1. Na₃IBr₆ (P2₁/c, monoclinic): r²SCAN+rVV10 NN I–Br separation 2.69 Å, NN Na–Br separation 2.89 Å
2. La₂Ru₂In (Immm, orthorhombic): DFT-r2SCAN volume-normalised absorption cross-section of a small spherical particle in water over 400–700 nm 13 μm²/μm³, volume-normalised absorption cross-section of a small spherical particle in water over 700–1350 nm 4.8 μm²/μm³
3. SrMg6Ga4 (P-6m2): DFT-r2SCAN volume 21.7 Å³ per atom
4. NaInSn₂I₆ (R3, rhombohedral): r²SCAN+rVV10 Na-site V_zz 0.065 ×10²¹ V/m², asymmetry parameter η of the Na EFG tensor 0.00, magnitude of the Na quadrupole coupling constant 0.164 MHz, maximum sodium nuclear quadrupole resonance (NQR) frequency 0.082 MHz, In-site V_zz 1.15 ×10²¹ V/m², asymmetry parameter η of the In EFG tensor 0.00
5. KCd(CO₃)F (P6̄c2, hexagonal): r²SCAN shifted to the HSE06 gap energy at which direct absorption first reaches 1 per micrometre 5.69 eV, computed E_onset − E_g 0.77 eV, energy at which direct absorption first reaches 10 per micrometre 6.66 eV, optical absorption coefficient for vertical transitions at a wavelength of 589 nm 0.00 per μm, limiting efficiency of a 0.5-micrometre-thick solar cell based on the direct absorption spectrum 0.0 %
6. KAgC₂ (P4/mmm, tetragonal): DFT-r2SCAN ab-plane hole mass 1.6 m_e, c-axis hole effective mass 0.97 m_e
7. VFePd4 (P4/mmm): DFT-r2SCAN logarithmic volume derivative of the magnetic moment 0.73, hydrostatic bulk modulus 172 GPa
8. Y₃Sc₂Ag₃ (Immm, orthorhombic): DFT-r2SCAN Sc-site V_zz 2.77 ×10²¹ V/m², asymmetry parameter η of the Sc EFG tensor 0.44, magnitude of the Sc quadrupole coupling constant 14.8 MHz, maximum scandium nuclear quadrupole resonance (NQR) frequency 3.10 MHz